Compound  Space group  Case  Functional  NH3 adsorption energy ΔE_ads in the molecular state from r2SCAN [eV]
Ba2CuZn  Amm2  (001) surface  r²SCAN  -0.51
Ca2LaGa4  Immm  (001) surface  r²SCAN  -0.74
orthorhombic BaCe2O4  Pnma, #62  (001) facet  r²SCAN  -0.79
tetragonal Sc9Sb5O5  P4/n, #85  (001) facet  r²SCAN  -1.02
monoclinic AuGa  P21/m, #11  (11-1) facet  r²SCAN  -0.73
Sm5Zn4In  P4/mmm  (110) surface  r²SCAN  -0.94
BaIn  Cmcm  (010) surface  r²SCAN  -0.61
cubic Ca3AlO  Pm-3m, #221  (100) facet  r²SCAN  -0.59